Simulation summary

Formula  System  Theory  Remark  Result
P–Kr pair (neutral atoms, isolated)  lowest electronic state found, the interaction energy over the bare nuclei's repulsion  scalar-relativistic r2SCAN  not checked against measurements  ratio of the interatomic potential to the unscreened nuclear Coulomb repulsion at 0.5 Å 0.0711; ratio of the interatomic potential to the unscreened nuclear Coulomb repulsion at 0.6 Å 0.0479; ratio of the interatomic potential to the unscreened nuclear Coulomb repulsion at 0.7 Å 0.0338; ratio of the interatomic potential to the unscreened nuclear Coulomb repulsion at 0.8 Å 0.0251; ratio of the interatomic potential to the unscreened nuclear Coulomb repulsion at 0.9 Å 0.0191; ratio of the interatomic potential to the unscreened nuclear Coulomb repulsion at 1 Å 0.0146
Si–Tl pair (neutral atoms, isolated)  lowest electronic state found, the interaction energy over the bare nuclei's repulsion  scalar-relativistic r2SCAN  not checked against measurements; lacks spin-orbit coupling, which matters here  ratio of the interatomic potential to the unscreened nuclear Coulomb repulsion at 1.6 Å 0.000954; ratio of the interatomic potential to the unscreened nuclear Coulomb repulsion at 1.8 Å 0.000351; ratio of the interatomic potential to the unscreened nuclear Coulomb repulsion at 2 Å 2.4e-05; ratio of the interatomic potential to the unscreened nuclear Coulomb repulsion at 2.2 Å -0.000195; ratio of the interatomic potential to the unscreened nuclear Coulomb repulsion at 2.4 Å -0.000314
Mo–La pair (neutral atoms, isolated)  lowest electronic state found, the interaction energy over the bare nuclei's repulsion  scalar-relativistic r2SCAN  not checked against measurements; r2SCAN's free La atom has a configuration that isn't the lowest in CCSD(T)  ratio of the interatomic potential to the unscreened nuclear Coulomb repulsion at 1.1 Å 0.00519; ratio of the interatomic potential to the unscreened nuclear Coulomb repulsion at 1.2 Å 0.00359; ratio of the interatomic potential to the unscreened nuclear Coulomb repulsion at 1.3 Å 0.00244; ratio of the interatomic potential to the unscreened nuclear Coulomb repulsion at 1.4 Å 0.00159; ratio of the interatomic potential to the unscreened nuclear Coulomb repulsion at 1.5 Å 0.000998; ratio of the interatomic potential to the unscreened nuclear Coulomb repulsion at 1.6 Å 0.000582
B–S pair (neutral atoms, isolated)  lowest electronic state found, the interaction energy over the bare nuclei's repulsion  scalar-relativistic r2SCAN  not checked against measurements  ratio of the interatomic potential to the unscreened nuclear Coulomb repulsion at 0.7 Å 0.0554; ratio of the interatomic potential to the unscreened nuclear Coulomb repulsion at 0.8 Å 0.0406; ratio of the interatomic potential to the unscreened nuclear Coulomb repulsion at 0.9 Å 0.0276; ratio of the interatomic potential to the unscreened nuclear Coulomb repulsion at 1 Å 0.0165; ratio of the interatomic potential to the unscreened nuclear Coulomb repulsion at 1.1 Å 0.00784; ratio of the interatomic potential to the unscreened nuclear Coulomb repulsion at 1.2 Å 0.00149
Li–Ca pair (neutral atoms, isolated)  lowest electronic state found, the interaction energy over the bare nuclei's repulsion  scalar-relativistic r2SCAN  not checked against measurements  ratio of the interatomic potential to the unscreened nuclear Coulomb repulsion at 0.7 Å 0.0644; ratio of the interatomic potential to the unscreened nuclear Coulomb repulsion at 0.8 Å 0.0506; ratio of the interatomic potential to the unscreened nuclear Coulomb repulsion at 0.9 Å 0.0389; ratio of the interatomic potential to the unscreened nuclear Coulomb repulsion at 1 Å 0.0294; ratio of the interatomic potential to the unscreened nuclear Coulomb repulsion at 1.1 Å 0.0221; ratio of the interatomic potential to the unscreened nuclear Coulomb repulsion at 1.2 Å 0.0166
Zr–Cs pair (neutral atoms, isolated)  lowest electronic state found, the interaction energy over the bare nuclei's repulsion  scalar-relativistic r2SCAN  not checked against measurements; r2SCAN's free Zr atom has a configuration that isn't the lowest in CCSD(T)  ratio of the interatomic potential to the unscreened nuclear Coulomb repulsion at 1.1 Å 0.00658; ratio of the interatomic potential to the unscreened nuclear Coulomb repulsion at 1.2 Å 0.00497; ratio of the interatomic potential to the unscreened nuclear Coulomb repulsion at 1.3 Å 0.00376; ratio of the interatomic potential to the unscreened nuclear Coulomb repulsion at 1.4 Å 0.00280; ratio of the interatomic potential to the unscreened nuclear Coulomb repulsion at 1.5 Å 0.00208; ratio of the interatomic potential to the unscreened nuclear Coulomb repulsion at 1.6 Å 0.00154
an isolated pair of neutral Sr and Os atoms  lowest electronic state found, the interaction energy over the bare nuclei's repulsion  scalar-relativistic r2SCAN  not checked against measurements  ratio of the interatomic potential to the unscreened nuclear Coulomb repulsion at 0.8 Å 0.0117; ratio of the interatomic potential to the unscreened nuclear Coulomb repulsion at 0.9 Å 0.00799; ratio of the interatomic potential to the unscreened nuclear Coulomb repulsion at 1 Å 0.00543
Li–Zr pair (neutral atoms, isolated)  lowest electronic state found, the interaction energy over the bare nuclei's repulsion  scalar-relativistic r2SCAN  not checked against measurements; r2SCAN's free Zr atom has a configuration that isn't the lowest in CCSD(T)  ratio of the interatomic potential to the unscreened nuclear Coulomb repulsion at 1.2 Å 0.00920; ratio of the interatomic potential to the unscreened nuclear Coulomb repulsion at 1.3 Å 0.00666; ratio of the interatomic potential to the unscreened nuclear Coulomb repulsion at 1.4 Å 0.00490; ratio of the interatomic potential to the unscreened nuclear Coulomb repulsion at 1.5 Å 0.00369; ratio of the interatomic potential to the unscreened nuclear Coulomb repulsion at 1.6 Å 0.00282; ratio of the interatomic potential to the unscreened nuclear Coulomb repulsion at 1.8 Å 0.00138